{"formula": "monoclinic BeAs2", "sg": "P2_1/c", "xc": "r²SCAN", "electron mass (at 6° from c) [m_e]": 0.20, "electron mass (at 6° from the normal to the bc plane) [m_e]": 0.99, "electron mass (along b) [m_e]": 1.8}
{"formula": "rhombohedral EuOF", "xc": "r²SCAN", "electron mass (in the ab plane) [m_e]": 7.8}
{"formula": "RbTl2CdCl5", "sg": "Immm", "xc": "r²SCAN+rVV10", "electron mass (along c) [m_e]": 0.28, "electron mass (along b) [m_e]": 0.43, "electron mass (along a) [m_e]": 0.54}
{"formula": "rhombohedral TaAlBa2S6", "sg": "R-3m", "xc": "r²SCAN", "electron mass (in the ab plane) [m_e]": 0.58, "electron mass (along c) [m_e]": 0.36}
{"formula": "orthorhombic ordered CsK0.5Na0.5S", "sg": "Ibam", "xc": "r²SCAN+rVV10", "electron mass (along a) [m_e]": 0.38, "electron mass (along c) [m_e]": 0.40, "electron mass (along b) [m_e]": 0.56}
{"formula": "LiCuZrS3", "sg": "P21/m", "xc": "r²SCAN", "electron mass (at 14° from a) [m_e]": 0.44, "electron mass (along b) [m_e]": 0.46, "electron mass (at 14° from the normal to the ab plane) [m_e]": 1.5}
{"formula": "C10H10N6", "sg": "P-1", "xc": "r²SCAN+rVV10", "electron mass (at 19° from [1−11]) [m_e]": 5.9, "electron mass (at 13° from the normal to the bc plane) [m_e]": 9.2, "electron mass (at 14° from [011]) [m_e]": 9.6}
{"formula": "triclinic C12H12Cl3NO2", "sg": "P-1", "xc": "r²SCAN+rVV10", "electron mass (at 23° from [11−1]) [m_e]": 15, "electron mass (at 20° from the normal to the bc plane) [m_e]": 19, "electron mass (at 19° from c) [m_e]": 36}